- ZrCl₄ on AlN(0001) terminated by a 3:1 mix of NH₂ and NH₃ on the top Al atoms, adsorbed as the whole molecule, 1.00 per square nanometre: ωB97M-V//r²SCAN+rVV10 (remark: not checked against measurements; the slab has an unscreened polarization field) E_ad (negative values indicate attraction to the surface) -1.93 eV
- layer of atomic N on the Mo(110) surface, 5.3 N atoms per nm²: r²SCAN+rVV10 on rescaled rev-vdW-DF2 geometries (remark: the same calculation in rev-vdW-DF2 missed its lab check on pure metals) mean adsorption energy per N atom (N taken from gaseous NH3 minus 3/2 H2, negative if exothermic) -1.02 eV
- gas-phase dissociative electron attachment e⁻ + MoCp(CO)2(NO) → MoCp(CO)2 + NO⁻: r²SCAN-D4//ωB97X-D3(BJ) (remark: not checked against measurements) thermodynamic threshold energy at 0 K 3.49 eV
- bare Ge(100) in the p(2×2) buckled-dimer reconstruction, surface Ge atom (bonded to 3 Ge, and to Cl of the adsorbate; 0.7 Å below the adsorbate-free surface's top heavy atom) beside intact adsorbed MoO2Cl2, surface coverage 0.78 nm⁻²: r²SCAN on r²SCAN+rVV10 geometries atoms-in-molecules (AIM) charge on Ge in the ground state 0.24 e, Bader atomic charge q(Ge) in the core-hole final state, hole charge counted -0.01 e